Calculated properties

Compound & Symmetry & System & Method & Remark & Result & lab value \\
\hline
Pt$_2$Co$_3$Ni$_2$Al$_7$ intermetallic & P2/m & - & BEEF-vdW & doubtful & atomic volume 12.8 Å3/atom & - \\
platinum gallium sulfide PtGaS & P2$_1$ & (100) face, 11.0 Å thick film & DFT-PBEsol & doubtful: the gap is so narrow that the bands may be crossed or inverted & computed VBM–CBM gap 0.11 eV & - \\
dilithium oxide(001) slab & P4$_2$/mnm & 18.4 Å thick film & HISS & - & computed VBM–CBM gap 5.16 eV & bulk Li2O (Fm-3m): band gap = 8.0 eV (single crystal) \\
Ga3AlP2Sb2 & Pm & Mg substituting for Ga (site 3 of 3), 1 in 12 & DFT-r2SCAN & - & lattice parameter a 6.754 Å; b 4.047 Å; lattice parameter c 7.161 Å; average distance from the dopant site to its 4 nearest neighbors 2.605 Å; ΔV$_{atom}$/V$_{atom}$ 0.737 % & - \\
ordered Cd$_{0.2}$Zn$_{0.8}$O & I-4m2 & Ga replacing Cd (GaCd), substitution level 1/5 & DFT-r2SCAN & - & lattice parameter a 3.284 Å; lattice parameter c 23.10 Å; average distance from the dopant site to its 4 nearest neighbors 1.879 Å; ΔV$_{atom}$/V$_{atom}$ -1.008 % & - \\
wakefieldite (yttrium vanadate) & - & Pt replacing vanadium (Pt$_\text{V}$), doped with 25% platinum & DFT-r2SCAN & - & total magnetization of the cell 0.997 μB; maximum atom-resolved spin moment 0.449 μB & - \\
zirconium cobalt chloride Zr$_6$CoCl$_{15}$ & Im-3m & neutral missing Cl atom (VCl) (site 1 of 2), 44-atom simulation cell & DD-RSH-CAM & - & total magnetization of the cell 1 μB & - \\
SnInAg$_3$AuNi$_6$ & P3m1 & - & DFT-r2SCAN & - & E$_f$ 0.10 eV/atom & - \\